Relaxed structures from a DFT study of Ni on Ga's site at the Ga core of the 30° Shockley partial in GaAs (F-43m)

They can include metastable forms and reference structures, such as a clean host or a free molecule. Learned potentials proposed many of the starting structures, and made any amorphous part.

The defect in the perfect supercell (As288Ga287Ni, charge -2, net moment 1 μB), relaxed in r2SCAN:
576
Lattice="20.8284 -19.6372 0 20.8284 19.6372 0 0 0 16.0337" pbc="T T T"
As 20.824 -17.186 -0.001
Ga 23.136 -16.365 0
As 16.196 -13.914 0
As 23.139 -13.911 0
Ga 18.509 -13.094 0
Ga 25.453 -13.089 -0.001
As 11.57 -10.637 0
As 18.51 -10.638 0
As 25.452 -10.638 0.001
Ga 13.883 -9.818 0
Ga 20.825 -9.82 0
As 13.884 -7.362 0
As 20.823 -7.365 0.001
As 27.757 -7.363 0.007
Ga 9.256 -6.542 -0.001
Ga 16.198 -6.543 0
Ga 23.14 -6.549 0.001
As 9.257 -4.087 0
As 16.199 -4.088 0
As 23.145 -4.093 0
Ga 4.623 -3.271 0
Ga 11.57 -3.265 0
Ga 18.515 -3.271 0
As 4.627 -0.816 0
As 11.571 -0.811 -0.001
As 18.515 -0.816 -0.001
As 25.462 -0.824 0
Ga 6.94 0.008 0
Ga 13.886 0.012 -0.001
Ga 20.832 0 -0.001
Ga 41.645 -0.006 -0.001
As 27.774 2.448 -0.001
As 34.712 2.445 -0.001
As 6.944 2.462 -0.001
As 13.886 2.465 -0.001
As 20.83 2.455 -0.001
Ga 9.258 3.291 -0.001
Ga 23.146 3.272 -0.001
Ga 30.09 3.266 -0.001
Ga 37.023 3.265 -0.002
As 23.144 5.727 -0.001
As 30.086 5.724 0
Ga 25.458 6.544 -0.001
Ga 32.399 6.543 0
Ga 18.511 6.557 -0.001
As 25.458 9 -0.001
Ga 20.821 9.821 0
Ga 27.77 9.819 -0.001
Ga 13.891 9.913 0.006
As 27.772 12.275 -0.001
Ga 16.149 13.058 0.02
Ga 23.136 13.09 -0.001
As 23.14 15.546 -0.001
Ga 19.665 -16.369 2.004
As 19.667 -13.913 2.004
As 26.615 -13.905 2.003
Ga 15.04 -13.095 2.004
Ga 21.981 -13.092 2.004
As 15.04 -10.638 2.004
As 21.981 -10.638 2.005
As 28.934 -10.627 2
Ga 10.413 -9.818 2.004
Ga 17.354 -9.819 2.004
Ga 24.297 -9.819 2.004
Ga 31.255 -9.797 1.99
As 10.414 -7.362 2.003
As 17.353 -7.363 2.005
As 24.289 -7.365 2.009
As 31.255 -7.35 1.984
Ga 26.608 -6.552 2.003
Ga 33.604 -6.579 1.966
Ga 12.727 -6.542 2.003
Ga 19.668 -6.546 2.005
As 5.785 -4.089 2.004
As 12.728 -4.087 2.004
As 19.671 -4.091 2.004
As 26.619 -4.095 2.005
As 33.551 -4.111 1.991
Ga 8.098 -3.267 2.004
Ga 15.042 -3.267 2.004
Ga 21.989 -3.275 2.004
Ga 28.946 -3.288 1.988
Ga 35.861 -3.296 1.988
As 1.154 -0.82 2.003
As 8.1 -0.813 2.004
As 15.043 -0.812 2.003
As 21.988 -0.82 2.004
As 28.933 -0.827 2.003
As 35.866 -0.832 2
Ga 3.466 0.001 2.004
Ga 10.413 0.011 2.004
Ga 17.358 0.006 2.003
Ga 24.307 -0.005 2.003
Ga 31.253 -0.017 1.993
Ga 38.175 -0.011 2.001
As 31.243 2.445 2.003
As 38.181 2.448 2.003
As 3.47 2.456 2.004
As 10.415 2.464 2.003
As 17.358 2.459 2.002
As 24.303 2.451 2.003
Ga 5.784 3.28 2.003
Ga 12.729 3.291 2.002
Ga 19.673 3.276 2.003
Ga 26.619 3.268 2.003
Ga 33.556 3.265 2.002
As 12.729 5.742 1.999
As 19.672 5.729 2.002
As 26.616 5.724 2.003
As 33.555 5.723 2.004
Ga 21.986 6.547 2.003
Ga 28.93 6.543 2.004
Ga 8.103 6.561 2.001
Ga 15.045 6.565 2.003
As 15.042 9.011 1.996
As 21.987 9.001 2.002
As 28.929 9 2.003
Ga 17.355 9.825 2.009
Ga 24.299 9.819 2.003
As 17.372 12.273 2.009
As 24.302 12.274 2.002
Ga 19.673 13.085 2.011
Ga 26.613 13.093 2.003
As 19.668 15.542 2.001
Ga 21.977 16.361 2.004
As 20.825 -17.185 4.008
Ga 23.139 -16.364 4.008
As 16.196 -13.913 4.008
As 23.141 -13.909 4.008
Ga 18.51 -13.094 4.008
Ga 25.457 -13.087 4.008
As 11.569 -10.637 4.008
As 18.51 -10.638 4.009
As 25.458 -10.634 4.008
Ga 13.883 -9.818 4.008
Ga 20.825 -9.819 4.009
Ga 27.778 -9.814 4.004
As 13.882 -7.362 4.008
As 20.821 -7.364 4.011
As 27.776 -7.361 4.006
Ga 30.105 -6.556 3.991
Ga 9.257 -6.542 4.007
Ga 16.196 -6.543 4.008
Ga 23.138 -6.548 4.011
As 9.257 -4.087 4.008
As 16.198 -4.088 4.008
As 23.144 -4.092 4.009
As 30.091 -4.097 4.005
As 37.024 -4.099 4.004
Ga 4.625 -3.271 4.008
Ga 11.57 -3.266 4.008
Ga 18.515 -3.271 4.008
Ga 25.465 -3.279 4.006
Ga 32.414 -3.29 3.993
As 4.628 -0.816 4.008
As 11.571 -0.812 4.008
As 18.515 -0.816 4.007
As 25.461 -0.822 4.009
As 32.4 -0.828 4.006
As 39.338 -0.825 4.007
Ga 6.941 0.007 4.008
Ga 13.886 0.01 4.008
Ga 20.832 0 4.007
Ga 27.78 -0.009 4.006
Ga 34.714 -0.013 4.004
As 27.774 2.449 4.008
As 34.712 2.447 4.008
As 6.943 2.46 4.008
As 13.886 2.463 4.007
As 20.831 2.454 4.007
Ga 9.258 3.285 4.008
Ga 16.202 3.28 4.007
Ga 23.146 3.271 4.007
Ga 30.089 3.266 4.006
Ga 37.024 3.266 4.007
As 9.26 5.737 4.007
As 16.202 5.73 4.006
As 23.145 5.725 4.007
As 30.085 5.724 4.008
Ga 18.517 6.547 4.009
Ga 25.459 6.544 4.008
Ga 32.399 6.543 4.008
Ga 11.577 6.562 4.006
As 11.576 9.011 4.003
As 18.52 8.998 4.008
As 25.459 8.999 4.007
Ga 13.897 9.826 4.007
Ga 20.83 9.817 4.009
Ga 27.772 9.819 4.008
As 13.889 12.274 4.013
As 20.842 12.271 4.011
As 27.774 12.274 4.007
Ga 16.203 13.078 4.008
Ga 23.148 13.09 4.011
As 23.143 15.546 4.008
Ga 18.506 16.353 4.006
Ga 20.821 19.632 4.008
Ga 19.666 -16.368 6.013
As 19.668 -13.911 6.013
As 26.615 -13.905 6.013
Ga 15.039 -13.095 6.013
Ga 21.983 -13.091 6.013
As 15.039 -10.638 6.013
As 21.984 -10.636 6.013
As 28.933 -10.629 6.013
Ga 10.413 -9.818 6.013
Ga 17.352 -9.819 6.013
Ga 24.301 -9.817 6.013
As 10.413 -7.362 6.013
As 17.35 -7.363 6.013
As 24.3 -7.363 6.013
As 31.246 -7.359 6.013
Ga 26.624 -6.551 6.013
Ga 33.572 -6.556 6.013
Ga 12.726 -6.542 6.013
Ga 19.664 -6.545 6.013
As 5.787 -4.089 6.013
As 12.727 -4.087 6.013
As 19.67 -4.09 6.013
As 26.619 -4.094 6.013
As 33.555 -4.098 6.013
Ga 8.099 -3.268 6.013
Ga 15.042 -3.267 6.013
Ga 21.988 -3.274 6.013
Ga 28.942 -3.286 6.013
Ga 35.87 -3.289 6.012
As 1.155 -0.82 6.013
As 8.1 -0.813 6.013
As 15.042 -0.813 6.013
As 21.988 -0.819 6.013
As 28.932 -0.826 6.013
As 35.868 -0.828 6.012
Ga 3.467 0.001 6.013
Ga 10.414 0.01 6.013
Ga 17.359 0.004 6.012
Ga 24.306 -0.004 6.013
Ga 31.25 -0.012 6.013
Ga 38.179 -0.01 6.012
As 31.243 2.448 6.013
As 38.182 2.449 6.013
As 3.47 2.456 6.013
As 10.415 2.463 6.013
As 17.359 2.456 6.012
As 24.302 2.452 6.013
Ga 5.785 3.279 6.013
Ga 12.73 3.285 6.013
Ga 19.674 3.273 6.012
Ga 26.619 3.268 6.013
Ga 33.557 3.265 6.013
As 12.73 5.736 6.013
As 19.675 5.725 6.012
As 26.616 5.725 6.013
As 33.555 5.724 6.013
Ga 21.988 6.544 6.012
Ga 28.93 6.543 6.013
Ga 8.104 6.556 6.013
Ga 15.049 6.551 6.012
As 15.048 8.998 6.012
As 21.991 8.998 6.012
As 28.928 9 6.013
Ga 10.426 9.827 6.013
Ga 17.361 9.818 6.012
Ga 24.303 9.817 6.012
As 17.366 12.271 6.012
As 24.311 12.272 6.012
Ga 19.675 13.085 6.012
Ga 26.619 13.093 6.012
As 19.67 15.542 6.012
Ga 21.98 16.361 6.012
As 20.825 -17.185 8.017
Ga 23.139 -16.364 8.017
As 16.196 -13.913 8.017
As 23.141 -13.909 8.017
Ga 18.51 -13.094 8.017
Ga 25.457 -13.087 8.018
As 11.569 -10.637 8.017
As 18.51 -10.638 8.016
As 25.458 -10.634 8.017
Ga 13.883 -9.818 8.017
Ga 20.825 -9.819 8.016
Ga 27.778 -9.814 8.021
As 13.882 -7.362 8.017
As 20.821 -7.364 8.014
As 27.776 -7.361 8.02
Ga 30.105 -6.556 8.035
Ga 9.257 -6.542 8.018
Ga 16.196 -6.543 8.017
Ga 23.138 -6.548 8.014
As 9.257 -4.087 8.017
As 16.198 -4.088 8.017
As 23.144 -4.092 8.016
As 30.091 -4.097 8.021
As 37.024 -4.099 8.021
Ga 4.625 -3.271 8.017
Ga 11.57 -3.266 8.017
Ga 18.515 -3.27 8.017
Ga 25.465 -3.279 8.019
Ga 32.414 -3.29 8.032
As 4.628 -0.816 8.017
As 11.571 -0.812 8.017
As 18.515 -0.816 8.018
As 25.461 -0.822 8.017
As 32.4 -0.828 8.019
As 39.338 -0.825 8.018
Ga 6.941 0.007 8.017
Ga 13.886 0.01 8.017
Ga 20.832 0 8.018
Ga 27.78 -0.009 8.019
Ga 34.714 -0.013 8.021
As 27.774 2.449 8.017
As 34.712 2.447 8.017
As 6.943 2.46 8.017
As 13.886 2.463 8.018
As 20.831 2.454 8.018
Ga 9.258 3.285 8.018
Ga 16.203 3.28 8.017
Ga 23.146 3.271 8.018
Ga 30.089 3.266 8.019
Ga 37.024 3.266 8.017
As 9.26 5.737 8.018
As 16.202 5.729 8.019
As 23.145 5.726 8.018
As 30.085 5.724 8.017
Ga 18.517 6.547 8.016
Ga 25.459 6.544 8.017
Ga 32.399 6.543 8.017
Ga 11.577 6.562 8.019
As 11.576 9.011 8.022
As 18.52 8.998 8.016
As 25.459 8.999 8.018
Ga 13.898 9.826 8.018
Ga 20.831 9.817 8.015
Ga 27.772 9.819 8.017
As 13.89 12.274 8.012
As 20.842 12.271 8.013
As 27.774 12.275 8.018
Ga 16.204 13.078 8.017
Ga 23.149 13.09 8.014
As 23.143 15.546 8.017
Ga 18.506 16.353 8.019
Ga 20.821 19.632 8.017
Ga 19.665 -16.369 10.021
As 19.667 -13.912 10.021
As 26.615 -13.905 10.022
Ga 15.04 -13.095 10.021
Ga 21.981 -13.092 10.021
As 15.04 -10.638 10.021
As 21.981 -10.638 10.02
As 28.934 -10.627 10.026
Ga 10.413 -9.818 10.021
Ga 17.354 -9.819 10.021
Ga 24.298 -9.819 10.021
Ga 31.255 -9.797 10.036
As 10.414 -7.362 10.022
As 17.353 -7.363 10.021
As 24.289 -7.365 10.016
As 31.256 -7.351 10.041
Ga 26.609 -6.552 10.023
Ga 12.727 -6.542 10.022
Ga 19.668 -6.546 10.02
As 5.785 -4.089 10.021
As 12.727 -4.087 10.021
As 19.671 -4.091 10.021
As 26.619 -4.095 10.021
As 33.552 -4.112 10.034
Ga 8.098 -3.267 10.021
Ga 15.042 -3.267 10.021
Ga 21.989 -3.275 10.021
Ga 28.946 -3.288 10.037
Ga 35.861 -3.296 10.036
As 1.154 -0.82 10.022
As 8.1 -0.813 10.021
As 15.043 -0.812 10.022
As 21.988 -0.82 10.021
As 28.933 -0.828 10.022
As 35.866 -0.832 10.025
Ga 3.466 0.001 10.021
Ga 10.413 0.011 10.021
Ga 17.358 0.006 10.022
Ga 24.307 -0.005 10.023
Ga 31.253 -0.018 10.032
Ga 38.175 -0.011 10.024
As 31.243 2.445 10.022
As 38.181 2.448 10.021
As 3.47 2.456 10.021
As 10.415 2.464 10.022
As 17.358 2.459 10.023
As 24.303 2.451 10.022
Ga 5.784 3.28 10.022
Ga 12.729 3.291 10.023
Ga 19.673 3.277 10.022
Ga 26.619 3.268 10.022
Ga 33.556 3.265 10.023
As 12.729 5.742 10.026
As 19.672 5.729 10.023
As 26.616 5.725 10.022
As 33.555 5.724 10.021
Ga 21.986 6.547 10.021
Ga 28.93 6.543 10.021
Ga 8.103 6.561 10.024
Ga 15.046 6.565 10.021
As 15.042 9.011 10.028
As 21.987 9.001 10.023
As 28.929 9 10.022
Ga 17.355 9.825 10.015
Ga 24.299 9.819 10.021
As 17.372 12.273 10.015
As 24.302 12.274 10.023
Ga 19.674 13.085 10.013
Ga 26.613 13.093 10.022
As 19.668 15.542 10.024
Ga 21.977 16.361 10.021
Ga 33.605 -6.58 10.059
As 20.824 -17.186 12.025
Ga 23.136 -16.365 12.025
As 16.196 -13.914 12.025
As 23.139 -13.911 12.025
Ga 18.509 -13.094 12.025
Ga 25.454 -13.089 12.026
As 11.57 -10.637 12.025
As 18.51 -10.638 12.025
As 25.453 -10.638 12.025
Ga 13.883 -9.818 12.025
Ga 20.825 -9.82 12.025
Ga 27.769 -9.811 12.031
As 13.884 -7.362 12.025
As 20.823 -7.365 12.024
As 27.758 -7.363 12.019
Ga 9.256 -6.542 12.026
Ga 16.198 -6.543 12.025
Ga 23.14 -6.549 12.024
As 9.257 -4.087 12.025
As 16.199 -4.088 12.025
As 23.145 -4.093 12.025
As 30.1 -4.111 12.027
As 37.018 -4.112 12.036
Ga 4.623 -3.271 12.025
Ga 11.57 -3.265 12.025
Ga 18.515 -3.271 12.025
Ga 25.466 -3.282 12.028
As 4.627 -0.816 12.025
As 11.571 -0.811 12.026
As 18.515 -0.816 12.026
As 25.462 -0.824 12.026
As 32.402 -0.848 12.03
As 39.336 -0.827 12.027
Ga 6.94 0.008 12.025
Ga 13.886 0.012 12.026
Ga 20.832 0 12.026
Ga 27.782 -0.011 12.028
Ga 34.708 -0.016 12.034
Ga 41.645 -0.006 12.026
As 27.774 2.448 12.026
As 34.712 2.445 12.026
As 6.944 2.461 12.026
As 13.886 2.465 12.026
As 20.83 2.455 12.026
Ga 9.258 3.291 12.026
Ga 16.2 3.288 12.027
Ga 23.146 3.272 12.026
Ga 30.09 3.266 12.026
Ga 37.023 3.265 12.027
As 9.262 5.742 12.028
As 16.197 5.739 12.029
As 23.144 5.727 12.026
As 30.086 5.724 12.025
Ga 25.458 6.544 12.025
Ga 32.399 6.543 12.025
Ga 11.575 6.588 12.029
Ga 18.511 6.557 12.025
As 11.582 9.034 12.041
As 18.51 9.007 12.027
As 25.458 9 12.026
Ga 20.821 9.821 12.025
Ga 27.77 9.819 12.026
Ga 13.892 9.914 12.018
As 20.826 12.275 12.027
As 27.772 12.275 12.026
Ga 16.149 13.058 12.004
Ga 23.136 13.09 12.026
As 23.14 15.546 12.026
Ga 18.488 16.35 12.027
Ga 30.095 -6.579 12.08
Ga 32.441 -3.324 12.092
As 13.842 12.344 12.108
Ga 19.663 -16.37 14.029
As 19.667 -13.913 14.029
As 26.614 -13.906 14.029
Ga 15.04 -13.095 14.029
Ga 21.98 -13.093 14.029
As 15.04 -10.638 14.029
As 21.981 -10.638 14.029
As 28.934 -10.624 14.03
Ga 10.413 -9.818 14.029
Ga 17.354 -9.819 14.029
Ga 24.297 -9.819 14.029
Ga 31.236 -9.723 14.029
As 10.414 -7.362 14.029
As 17.353 -7.363 14.029
As 24.291 -7.365 14.03
As 31.333 -7.292 14.03
Ga 26.612 -6.557 14.03
Ni 33.555 -6.637 14.029
Ga 12.727 -6.542 14.029
Ga 19.669 -6.546 14.029
As 33.556 -4.291 14.029
As 5.785 -4.088 14.029
As 12.728 -4.086 14.029
As 19.672 -4.091 14.029
As 26.621 -4.098 14.03
Ga 8.097 -3.267 14.029
Ga 15.042 -3.267 14.029
Ga 21.99 -3.276 14.03
Ga 28.951 -3.295 14.03
Ga 35.791 -3.325 14.029
As 1.152 -0.822 14.029
As 8.1 -0.812 14.029
As 15.043 -0.812 14.029
As 21.989 -0.82 14.029
As 28.936 -0.831 14.029
As 35.863 -0.848 14.029
Ga 3.464 0 14.029
Ga 10.413 0.012 14.029
Ga 17.358 0.007 14.029
Ga 24.307 -0.005 14.03
Ga 31.255 -0.015 14.03
Ga 38.166 -0.017 14.029
As 31.243 2.446 14.029
As 38.18 2.445 14.029
As 3.469 2.454 14.029
As 10.416 2.465 14.029
As 17.357 2.46 14.029
As 24.303 2.451 14.029
Ga 5.782 3.279 14.029
Ga 12.729 3.296 14.029
Ga 19.673 3.279 14.029
Ga 26.619 3.268 14.029
Ga 33.556 3.265 14.029
As 12.729 5.746 14.029
As 19.671 5.731 14.029
As 26.616 5.725 14.029
As 33.555 5.724 14.029
Ga 21.984 6.548 14.029
Ga 28.93 6.543 14.029
Ga 8.1 6.566 14.029
Ga 15.039 6.586 14.029
As 15.026 9.031 14.029
As 21.984 9.002 14.029
As 28.929 9 14.029
Ga 17.339 9.838 14.029
Ga 24.296 9.819 14.029
As 17.335 12.285 14.029
As 24.3 12.274 14.029
Ga 19.643 13.083 14.029
Ga 26.612 13.093 14.029
As 19.663 15.541 14.029
Ga 21.971 16.358 14.029
Ga 27.769 -9.811 16.028
Ga 30.094 -6.579 15.98
As 30.1 -4.111 16.032
As 37.018 -4.112 16.022
Ga 25.466 -3.282 16.031
Ga 32.441 -3.324 15.966
As 32.402 -0.848 16.029
As 39.336 -0.827 16.032
Ga 27.782 -0.011 16.03
Ga 34.708 -0.016 16.025
Ga 16.2 3.288 16.032
As 9.262 5.742 16.031
As 16.197 5.739 16.029
Ga 11.575 6.588 16.029
As 11.581 9.034 16.018
As 18.509 9.007 16.031
As 13.841 12.343 15.951
As 20.826 12.275 16.031
Ga 18.488 16.35 16.032
